DFT results

Ag2In2NF (space group P4mm), at 10 GPa by DFT (LDA) → V/N 14 Å3/atom